First-principles data

With r2SCAN with HSE06 band edges, we obtain for Cl on O's site in CaZn(CO3)2 (R-3) an emission width at 300 K (hole capture at charge 0) of 1.07 eV.

With r2SCAN+rVV10, we obtain for a configurationally random alloy of Mo0.85Mn0.15Te2 (P6_3/mmc, hexagonal) a mean sizes of spin moments in atomic spheres (Mo) of 0.24 μB and a mean sizes of spin moments in atomic spheres (Mn) of 3.13 μB.

Calculations on interstitial Li (Li(i)) in yttrium fluoride (P6_3/m, hexagonal) (in the growth that favours it most) with r2SCAN with HSE06 band edges (remark: further charges may be stable) yield a formation energy with Fermi level in mid gap of -2.30 eV.

Calculations on a vacant N site (Va(N)) in La2NBr2F (Ibam, orthorhombic) with r2SCAN with HSE06 band edges (remark: further charges may be stable) yield a zero phonon line (electron capture at charge +3) of 2.33 eV, a relaxation energy (electron capture at charge +3) of 0.85 eV, a mean phonon energy (electron capture at charge +3) of 32 meV, a lower bound on the Huang Rhys factor (electron capture at charge +3) of 26.2, a classical barrier to nonradiative capture (electron capture at charge +3) of 0.65 eV and an emission peak if radiative (electron capture at charge +3) of 1.48 eV.

With HSE06, we obtain for Ba on Cs's site in CsAgO (I4/mmm) a transition level above valence band (+1/0) of 2.62 eV and a transition level below conduction band (+1/0) of 0.12 eV.

Calculations on Zn vacancy in Mg4ZnSe5 (R3m) (in the growth that favours it most) with r2SCAN+rVV10 with HSE06 band edges (remark: further charges may be stable) yield a formation energy with Fermi level at valence band top (charge +3) of 1.11 eV, a formation energy with Fermi level at valence band top (charge +2) of 0.86 eV, a formation energy with Fermi level at valence band top (charge 0) of 2.38 eV, a formation energy with Fermi level at valence band top (charge -1) of 3.06 eV and a formation energy with Fermi level at valence band top (charge -2) of 4.90 eV.

With HSE06, we obtain for Pm on Ba's site in Ba4Sn3O10 (I4/mmm) (site 4e at 0 0 0.3) (remark: 4f levels left out) a transition level above valence band (+1/0) of 3.11 eV and a transition level below conduction band (+1/0) of 0.01 eV.

With HSE06, we obtain for O-site Cl (Cl(O)) in macedonite (lead titanate) (site 1b at 0.5 0.5 0.84) (remark: further charges may be stable) an emission width at 300 K (hole capture at charge 0) of 0.66 eV.

Calculations on Be-site Ni (Ni(Be)) in Be2TeSe (I-42d, tetragonal) with r2SCAN with HSE06 band edges yield a transition level above valence band (+1/0) of 0.19 eV, a transition level below conduction band (+1/0) of 2.76 eV, a transition level above valence band (0/-1) of 1.73 eV and a transition level below conduction band (0/-1) of 1.23 eV.

Calculations on interstitial H in MgHg2S3 (Imm2) with DD-RSH-CAM yield a transition level above valence band (+1/0) of 1.95 eV and a transition level below conduction band (+1/0) of 0.01 eV.

With r2SCAN+rVV10 with HSE06 band edges, we obtain for antimony-site samarium in SbAsSe3 (#62) (remark: further charges may be stable; 4f levels left out) a transition level above valence band (+2/0) of 0.06 eV, a transition level below conduction band (+2/0) of 0.87 eV, a transition level above valence band (0/-2) of 0.84 eV and a transition level below conduction band (0/-2) of 0.10 eV.

With r2SCAN+rVV10 with HSE06 band edges, we obtain for antisite Se on the Te sublattice (Se(Te)) in Mg2TeSe (Cm, monoclinic) (site 2a at 0.67 0 0.53, in the growth that favours it most) a formation energy with Fermi level at valence band top (charge 0) of 0.15 eV.

With RPA+ on r2SCAN's orbitals, we obtain for a neutral vacant O site (Va(O)) (on the site with bonds of La 2.37, La 2.37, La 2.37, La 2.45 Å) in hexagonal lanthanum oxide (net charge 0) (remark: this method missed its lab check) a formation energy (against half a free O2 molecule) of 6.91 eV.

Calculations on a native Zn interstitial (Zn(i)) in 4H-zinc sulfide (P6_3mc, hexagonal) (in the growth that favours it most) with r2SCAN with HSE06 band edges (remark: further charges may be stable) yield a formation energy with Fermi level in mid gap of 2.16 eV.

Calculations on PaCCl (C2/m) with r2SCAN+rVV10 yield a sizes of spin moments (with spin-orbit coupling, Pa) of 0.36 μB.

Calculations on a Sr3Cr2O8(01-15) slab (R-3m, rhombohedral) (O termination above 2 O) with r2SCAN yield a moment within spheres of topmost atoms (Cr) of 0.65 μB.

Calculations on N on O's site in K3NaTh2O6 (C2/c) (site 8f at 0.15 0.27 0.65, in the growth that favours it most) with r2SCAN with HSE06 band edges yield a formation energy with Fermi level in mid gap of 2.03 eV.

With r2SCAN with HSE06 band edges, we obtain for interstitial O in wurtzite ZnO (P63mc) (in the growth that favours it most) (remark: further charges may be stable) a formation energy with Fermi level in mid gap of 2.96 eV.

With r2SCAN with HSE06 band edges, we obtain for a vacant Mg site (Va(Mg)) in MgZn4S5 (P3m1, trigonal) (site 1a at 0 0 0) a transition level above valence band (-1/-2) of 1.29 eV and a transition level below conduction band (-1/-2) of 2.16 eV.

With r2SCAN with HSE06 band edges, we obtain for V on Si's site in alpha-Si3N4 (P31c) (site 6c at 0.08 0.51 0) a transition level above valence band (+1/0) of 1.81 eV, a transition level below conduction band (+1/0) of 4.32 eV, a transition level above valence band (0/-1) of 3.06 eV, a transition level below conduction band (0/-1) of 3.08 eV, a transition level above valence band (-1/-2) of 5.74 eV and a transition level below conduction band (-1/-2) of 0.40 eV.

With r2SCAN, we obtain for a Fe3Pd4(100) slab (C2/m, monoclinic) (Fe termination above Pd) a moment within spheres of topmost atoms (Fe) of 3.35 μB and a moment within spheres of topmost atoms (Pd) of 0.31 μB.

With HSE06, we obtain for the Ca–Lu complex (Ca(Hf)–Lu(Hf)) in monoclinic hafnium oxide (P2_1/c, monoclinic) (remark: the host may rearrange around Ca_Hf–Lu_Hf(+2); shallow levels aren't counted) a highest stable charge of 2 e.

Calculations on P on O's site in YZnPO (R-3m) (in the growth that favours it most) with r2SCAN with HSE06 band edges yield a formation energy with Fermi level in mid gap of 2.12 eV.

With r2SCAN+rVV10, we obtain for BiInS2 (C2/m) a states at Fermi level with spin-orbit coupling of 0.06 per eV per atom.

Calculations on S-site F (F(S)) in magnesium sulfide (R3m, rhombohedral) (site 3a at 0 0 0.53, in the growth that favours it most) with r2SCAN with HSE06 band edges yield a formation energy with Fermi level in mid gap of 0.57 eV.

Calculations on a P substitutional (P(Si)) in lonsdaleite silicon (in the growth that favours it most) with r2SCAN with HSE06 band edges yield a formation energy with Fermi level at valence band top (charge +1) of -0.07 eV and a formation energy with Fermi level at valence band top (charge 0) of 0.88 eV.

With DD-RSH-CAM, we obtain for interstitial H (H(i)) in scheelite strontium tungstate a transition level above valence band (+1/0) of 5.12 eV, a transition level below conduction band (+1/0) of 2.80 eV, a transition level above valence band (0/-1) of 6.00 eV and a transition level below conduction band (0/-1) of 1.92 eV.

With r2SCAN, we obtain for a WMoNiB2(011) slab (Imm2, orthorhombic) (Ni termination above WB) a work function of 4.72 eV.

With r2SCAN with HSE06 band edges, we obtain for a native As interstitial (As(i)) in Ga7AlAs8 (F-43m, cubic) a transition level above valence band (+1/0) of 0.71 eV, a transition level below conduction band (+1/0) of 0.75 eV, a transition level above valence band (0/-1) of 0.91 eV and a transition level below conduction band (0/-1) of 0.55 eV.

With r2SCAN, we obtain for a βII-lithium zinc silicate(010) slab (Li2O2 termination above ZnSiO) a surface energy of 0.59 J/m².

With HSE06, we obtain for vacancy-mediated S diffusion on the Si sublattice in 3C-silicon carbide (singly positive, unpaired electrons: 1) (remark: this method missed its lab check) a migration barrier (in all three dimensions) of 6.21 eV.

With HSE06, we obtain for Mg-site vanadium in MgTi2O2(PO4)2 (P2_1/c, monoclinic) (remark: further charges may be stable) a transition level above valence band (+3/+2) of 0.42 eV, a transition level below conduction band (+3/+2) of 4.64 eV, a transition level above valence band (+2/+1) of 1.88 eV, a transition level below conduction band (+2/+1) of 3.19 eV, a transition level above valence band (+1/0) of 3.64 eV and a transition level below conduction band (+1/0) of 1.42 eV.